{"formula": "Cs2NaGaCl6 (cesium sodium gallium chloride)", "sg": "P-3m1", "xc": "r²SCAN+rVV10", "field gradient Vzz (Cs) [×10²¹ V/m²]": 4.66, "field gradient's asymmetry (Cs)": 0.00, "quadrupole coupling size (Cs) [MHz]": 0.387, "highest NQR line (Cs) [MHz]": 0.083, "field gradient Vzz (Na) [×10²¹ V/m²]": -0.33, "field gradient's asymmetry (Na)": 0.00}
{"formula": "Rh2NbIn", "sg": "P4/mmm", "xc": "r²SCAN", "field gradient Vzz (Rh) [×10²¹ V/m²]": 2.22, "field gradient's asymmetry (Rh)": 0.00, "field gradient Vzz (Nb) [×10²¹ V/m²]": 0.96, "field gradient's asymmetry (Nb)": 0.00, "quadrupole coupling size (Nb) [MHz]": 7.46, "highest NQR line (Nb) [MHz]": 1.24}
{"formula": "TlCuMnS3 (thallium copper manganese sulfide)", "sg": "P21/m", "xc": "r²SCAN", "field gradient Vzz (Mn) [×10²¹ V/m²]": -0.95, "field gradient's asymmetry (Mn)": 0.55, "quadrupole coupling size (Mn) [MHz]": 7.60, "highest NQR line (Mn) [MHz]": 2.17}
{"formula": "KMnCO3F", "sg": "P-6c2", "xc": "r²SCAN+U", "field gradient Vzz (K) [×10²¹ V/m²]": -2.22, "field gradient's asymmetry (K)": 0.00, "quadrupole coupling size (K) [MHz]": 3.24, "highest NQR line (K) [MHz]": 1.62, "field gradient Vzz (Mn) [×10²¹ V/m²]": -0.65, "field gradient's asymmetry (Mn)": 0.01}
{"formula": "Ti4CoZn intermetallic", "sg": "P4/mmm", "xc": "r²SCAN", "field gradient Vzz (Co) [×10²¹ V/m²]": -1.46, "field gradient's asymmetry (Co)": 0.00, "quadrupole coupling size (Co) [MHz]": 14.8, "highest NQR line (Co) [MHz]": 3.17, "field gradient Vzz (Zn) [×10²¹ V/m²]": -1.90, "field gradient's asymmetry (Zn)": 0.00}
{"formula": "Rb3Mn2SnCl9", "sg": "P-3m1", "xc": "r²SCAN+U+rVV10", "field gradient Vzz (Mn) [×10²¹ V/m²]": 0.164, "field gradient's asymmetry (Mn)": 0.00, "quadrupole coupling size (Mn) [MHz]": 1.31, "highest NQR line (Mn) [MHz]": 0.392, "field gradient Vzz (Sn) [×10²¹ V/m²]": -0.86, "field gradient's asymmetry (Sn)": 0.00}
{"formula": "RbMnRuAs2 (rubidium manganese ruthenium arsenide)", "sg": "I-4m2", "xc": "r²SCAN", "field gradient Vzz (As) [×10²¹ V/m²]": 3.59, "field gradient's asymmetry (As)": 0.64, "quadrupole coupling size (As) [MHz]": 27.0, "highest NQR line (As) [MHz]": 14.4}
{"formula": "V3Rh3Pd2 intermetallic", "sg": "Pmmm", "xc": "r²SCAN", "field gradient Vzz (Pd) [×10²¹ V/m²]": -2.92, "field gradient's asymmetry (Pd)": 0.84, "quadrupole coupling size (Pd) [MHz]": 46.6, "highest NQR line (Pd) [MHz]": 12.6}
{"formula": "Mg3CuGe2 (magnesium copper germanide)", "sg": "Pnma", "xc": "r²SCAN", "field gradient Vzz (Cu) [×10²¹ V/m²]": 5.25, "field gradient's asymmetry (Cu)": 0.00, "quadrupole coupling size (Cu) [MHz]": 27.9, "highest NQR line (Cu) [MHz]": 14.0}
{"formula": "HfFeAs (hafnium iron arsenide)", "sg": "P4/nmm", "xc": "r²SCAN", "field gradient Vzz (Hf) [×10²¹ V/m²]": -5.99, "field gradient's asymmetry (Hf)": 0.00, "quadrupole coupling size (Hf) [MHz]": 488, "highest NQR line (Hf) [MHz]": 105, "field gradient Vzz (Fe) [×10²¹ V/m²]": 0.74, "field gradient's asymmetry (Fe)": 0.00}
{"formula": "Li3CrO4 (lithium chromium oxide)", "sg": "Pc", "xc": "r²SCAN+U", "field gradient Vzz (Cr) [×10²¹ V/m²]": 9.76, "field gradient's asymmetry (Cr)": 0.25, "quadrupole coupling size (Cr) [MHz]": 35.4, "highest NQR line (Cr) [MHz]": 17.9}
{"formula": "C12H8Br2MnN4", "sg": "Pnnm", "xc": "r²SCAN+rVV10", "field gradient Vzz (Mn) [×10²¹ V/m²]": -3.96, "field gradient's asymmetry (Mn)": 0.06, "quadrupole coupling size (Mn) [MHz]": 31.6, "highest NQR line (Mn) [MHz]": 9.47, "field gradient Vzz (Br) [×10²¹ V/m²]": -11.2, "field gradient's asymmetry (Br)": 0.04}
{"formula": "SrRhCu2 intermetallic", "sg": "R-3m", "xc": "r²SCAN", "field gradient Vzz (Sr) [×10²¹ V/m²]": -8.26, "field gradient's asymmetry (Sr)": 0.00, "quadrupole coupling size (Sr) [MHz]": 60.9, "highest NQR line (Sr) [MHz]": 10.2, "field gradient Vzz (Rh) [×10²¹ V/m²]": 0.88, "field gradient's asymmetry (Rh)": 0.00}
{"formula": "CrB-type PtZr", "xc": "r²SCAN", "field gradient Vzz (Zr) [×10²¹ V/m²]": -1.13, "field gradient's asymmetry (Zr)": 0.96, "quadrupole coupling size (Zr) [MHz]": 4.79, "highest NQR line (Zr) [MHz]": 1.27}
{"formula": "Y2Ni2Al", "sg": "C2/c", "xc": "r²SCAN", "field gradient Vzz (Y) [×10²¹ V/m²]": 5.60, "field gradient's asymmetry (Y)": 0.49, "field gradient Vzz (Ni) [×10²¹ V/m²]": 4.13, "field gradient's asymmetry (Ni)": 0.25, "quadrupole coupling size (Ni) [MHz]": 16.2, "highest NQR line (Ni) [MHz]": 8.18}
{"formula": "Cs3Li2CeBr8 (cesium lithium cerium bromide)", "sg": "P-3m1", "xc": "r²SCAN+U", "field gradient Vzz (Li) [×10²¹ V/m²]": -0.173, "field gradient's asymmetry (Li)": 0.00, "quadrupole coupling size (Li) [MHz]": 0.167, "highest NQR line (Li) [MHz]": 0.084}
{"formula": "LaBe3P3", "sg": "Pnma", "xc": "r²SCAN", "field gradient Vzz (La) [×10²¹ V/m²]": 4.42, "field gradient's asymmetry (La)": 0.06, "quadrupole coupling size (La) [MHz]": 22.0, "highest NQR line (La) [MHz]": 4.72}
{"formula": "Ca2Pd5Au4 intermetallic", "sg": "Fmmm", "xc": "r²SCAN", "field gradient Vzz (Ca) [×10²¹ V/m²]": 2.79, "field gradient's asymmetry (Ca)": 0.29, "quadrupole coupling size (Ca) [MHz]": 2.75, "highest NQR line (Ca) [MHz]": 0.585}
{"formula": "Cu2Bi2LaO4S2", "sg": "I4/mmm", "xc": "r²SCAN+rVV10", "field gradient Vzz (La) [×10²¹ V/m²]": -14.6, "field gradient's asymmetry (La)": 0.00, "quadrupole coupling size (La) [MHz]": 72.7, "highest NQR line (La) [MHz]": 15.6, "field gradient Vzz (Bi) [×10²¹ V/m²]": -19.7, "field gradient's asymmetry (Bi)": 0.00}
{"formula": "CaPtAs", "sg": "I41md", "xc": "r²SCAN", "field gradient Vzz (Ca) [×10²¹ V/m²]": 0.39, "field gradient's asymmetry (Ca)": 0.13, "quadrupole coupling size (Ca) [MHz]": 0.386, "highest NQR line (Ca) [MHz]": 0.083, "field gradient Vzz (As) [×10²¹ V/m²]": -3.91, "field gradient's asymmetry (As)": 0.41}
{"formula": "ScMgZnSn intermetallic", "sg": "Pmmm", "xc": "r²SCAN", "field gradient Vzz (Sn) [×10²¹ V/m²]": 16.4, "field gradient's asymmetry (Sn)": 0.59}
{"formula": "Ca3Ce2ThP6 (calcium cerium thorium phosphide)", "sg": "C2/m", "xc": "r²SCAN+rVV10", "field gradient Vzz (Ce) [×10²¹ V/m²]": 4.75, "field gradient's asymmetry (Ce)": 0.03, "field gradient Vzz (Th) [×10²¹ V/m²]": 11.2, "field gradient's asymmetry (Th)": 0.03, "quadrupole coupling size (Th) [MHz]": 839, "highest NQR line (Th) [MHz]": 252}
{"formula": "La2CoNi intermetallic", "sg": "Amm2", "xc": "r²SCAN", "field gradient Vzz (Co) [×10²¹ V/m²]": 1.80, "field gradient's asymmetry (Co)": 0.83, "quadrupole coupling size (Co) [MHz]": 18.3, "highest NQR line (Co) [MHz]": 3.63, "field gradient Vzz (Ni) [×10²¹ V/m²]": -3.26, "field gradient's asymmetry (Ni)": 0.97}
{"formula": "LaCoCuGa2 intermetallic", "sg": "P4/nmm", "xc": "r²SCAN", "field gradient Vzz (La) [×10²¹ V/m²]": 3.70, "field gradient's asymmetry (La)": 0.00, "quadrupole coupling size (La) [MHz]": 18.4, "highest NQR line (La) [MHz]": 3.95, "field gradient Vzz (Co) [×10²¹ V/m²]": -1.44, "field gradient's asymmetry (Co)": 0.00}